Calculated properties

Calculations on Te-site S (S_Te) in trigonal Sb3 Se2 Te1 (space group P-3m1) (substituted fraction x = 1/8) with r²SCAN (remark: doubtful: it includes the strain energy of another functional's geometry) yield a substitution energy of 0.0 eV. With PET-OMat-S+D3(BJ) (machine-learned potential), we obtain for S-site As (As_S) (site 2 of 3) in trigonal Hf1 S3 Se1 Sn1 (space group P3m1) (substituted fraction x = 1/12) a substitution energy of 2.8 eV. Calculations on Mg-site Li (Li_Mg) (next to 1 Se and 3 Te) in orthorhombic Mg3 Se1 Te2 (space group Imm2) (substituted fraction x = 1/15) with GGA-PBEsol yield a substitution energy of 1.2 eV. Calculations on Sb-site Se (Se_Sb) in CuAu-ordered Ga2SbAs (space group P-4m2) (substituted fraction x = 1/8) with GGA-PBE (remark: doubtful) yield a substitution energy of -0.3 eV. With GGA-PBE, we obtain for Ti substituting for Sn in Cs2SnI6 (space group Fm-3m) (1 in 4) a substitution energy of -2.0 eV. Calculations on Ga substituting for Si (next to 2 Ge, 3 Mo, 3 Si and 2 W) in W2MoGe2Si4 (space group Cm) (1 in 12) with optB88-vdW (remark: doubtful: it includes the strain energy of another functional's geometry) yield a substitution energy of 0.3 eV. With PET-OMat-S (machine-learned potential), we obtain for Ga-site Si (Si_Ga) (site 2 of 3) in orthorhombic Al1 B3 Ga4 N8 (space group Pmm2) (substituted fraction x = 1/8) a substitution energy of -1.4 eV. Calculations on N-site O (O_N) (site 4 of 6) in trigonal Al1 Ga1 In4 N6 (space group P3m1) (substituted fraction x = 1/18) with MACE-MPA-0+D3(BJ) (machine-learned potential) yield a substitution energy of -2.7 eV. Calculations on Al substituting for Mg in MgSiO3 (space group C2/m) (1 in 6) with PBE+D3 (remark: doubtful: it includes the strain energy of another functional's geometry) yield a substitution energy of 2.3 eV. Calculations on Ge-site Sn (Sn_Ge) (site 2 of 2) in G-phase Hf6Ni16Ge7 (substituted fraction x = 1/7) with GGA-PBEsol yield a substitution energy of 1.0 eV. Calculations on Co substituting for Li in NaLiTaNbO6 (space group R3) (1 in 4) with GGA-PBE (remark: doubtful) yield a substitution energy of 4.1 eV. With LDA, we obtain for S-site Br (Br_S) (site 3 of 4) in orthorhombic Nb1 S8 W3 (space group Pmm2) (substituted fraction x = 1/16) (remark: doubtful: it includes the strain energy of another functional's geometry) a substitution energy of -0.2 eV. Calculations on Si-site Ga (Ga_Si) (site 2 of 2) in 4H-silicon carbide (space group P6_3mc) (substituted fraction x = 1/16) with r²SCAN+D3(BJ) (remark: doubtful: it includes the strain energy of another functional's geometry) yield a substitution energy of 2.7 eV. Calculations on Cu substituting for Pt in L12 Fe3Pt (space group Pm-3m) (1 in 8) with GGA-PBEsol yield a substitution energy of 0.8 eV. Calculations on O-site N (N_O) (next to 2 Mg) in orthorhombic Ge1 Mg1 O6 Sn4 (space group Pmm2) (substituted fraction x = 1/12) with optB88-vdW (remark: doubtful: it includes the strain energy of another functional's geometry) yield a substitution energy of 4.3 eV. Calculations on Cd substituting for Li in LiF (space group Fm-3m) (1 in 16) with GGA-PBE (remark: doubtful: it includes the strain energy of another functional's geometry) yield a substitution energy of 5.7 eV.